Computed values

| Compound | System | Functional | Remark | Result |
|---|---|---|---|---|
| hafnium oxide (HfO2) | struck Hf lattice atom, monoclinic (baddeleyite), β = 99° with a < b < c, 7-coordinated by O, N = 192, T = 0 K, recoil direction d = [-0.6 -0.44 1], 25° from the direction to a bonded neighbour, 0.9 Å miss distance from the O atom 2.0 Å ahead, one trajectory, recoil energy 17.2 eV | r2SCAN molecular dynamics | may be off, as a trajectory didn't conserve energy well | kinetic energy of the struck atom (at 94.81 fs) 1.10 eV; kinetic energy of the struck atom (at 139.81 fs) 1.73 eV; kinetic energy of the struck atom (at 207.31 fs) 1.85 eV; kinetic energy of the struck atom (at 308.55 fs) 0.13 eV; kinetic energy of the struck atom (at 462.3 fs) 0.00 eV |
| a shorted capacitor of polar (Pca21) Hf0.5Zr0.5O2 (111) between Ru(0001) electrodes | 6 cation planes thick, ordered alloy, hcp Ru strained to fit the film, abrupt single-domain model, polarization counted from cubic fluorite, with W in place of the metal of the electrode's first plane at its top interface, polarized away from the top interface | LDA on r2SCAN+rVV10 geometries | not checked against measurements | shift of the top interface's electron barrier from the unmodified interface's -0.24 eV |
| α-cristobalite SiO2(101) surface with a single-silanol density of 4.9 nm⁻² | reaction O-Ru(C5H5)* + H2O → O-Ru(OH)* + CpH (co-reactant's ligand exchange; following O-H* + RuCp2 → O-Ru(C5H5)* + CpH; the grafted Ru is bonded to one O and one OH of the surface), periodic surface cell, 1.63 nm² | rev-vdW-DF2//r2SCAN+rVV10 | r2SCAN+rVV10 missed its lab check on barriers; a lower path may exist; a spin crossing wasn't calculated; the product has a lower form | reverse barrier (from an intermediate) 0.46 eV |
| H-covered GaP(001)-2×2 | reaction Ga(C2H5)3(g) + H* → Ga(C2H5)2* + C2H6(g) (exchange with a surface group; the molecule's C atom bonds to the surface group's H atom, and the rest of the molecule stays on the surface) at a surface P atom, one H on each dimer, 1.18 nm² cell | transition-state theory on HSE06-D3(BJ)//r2SCAN+rVV10 | not checked against measurements | log10 of the rate constant of crossing the barrier in s⁻¹ (from the adsorbed state, 400 °C) 6.5; log10 of the rate constant of crossing the barrier in s⁻¹ (from the adsorbed state, 550 °C) 7.6; log10 of the rate constant of crossing the barrier in s⁻¹ (from the adsorbed state, 700 °C) 8.4 |
| step CH3CH(CH3)OH* → CH3CH(CH3)O* + H* on TMM-precovered Ru(0001) (2.9 TMM/nm²) | 1.02 nm² cell, tmm: trimethylenemethane | rev-vdW-DF2 | this method missed its lab check on clean surfaces' barriers | activation barrier from the adsorbed reactant 0.94 eV; energy of the transition state relative to the gas-phase reactant 0.60 eV |
| gallium arsenide (GaAs) | V_As, charge state +3 | HSE06 (partly with r2SCAN force constants) + T-matrix | not checked against measurements; the defect's scattering is probably a little low; a charged defect's resonance can depend on the cell's size; a lower structure may have been missed; this charge state may not be the stable one | lowest resonant phonon-scattering frequency (sharp or broad, from the scattering phase shifts) 3.5 THz |
| amorphous indium-gallium oxide (2:1 In:Ga) | O atom (bonded to 4 In at 2.07 to 2.42 Å), quenched sample no. 5, free of defects | r2SCAN with semicore states | such values missed their lab check; a learned potential made the glass | quadrupole coupling C_Q of ¹⁷O -3.44 MHz |
| bare AlN(10-10) | N atom (in C6H18N3Ti; bonded to 2 C and Ti) of the adsorbed product of the step Ti(NMe2)4 → Ti(NMe2)3* + NMe2*, coverage 1.08 per nm² | r2SCAN ΔSCF on r2SCAN+rVV10 geometries | not checked against measurements; the product may have lower forms | core-level N 1s binding-energy shift (relative to N bonded to 2 C and Ti in gaseous Ti(NMe2)4) 0.12 eV; initial-state part of the N 1s shift (relative to N bonded to 2 C and Ti in gaseous Ti(NMe2)4) 1.40 eV; final-state (screening) part of the N 1s shift (relative to N bonded to 2 C and Ti in gaseous Ti(NMe2)4) -1.28 eV |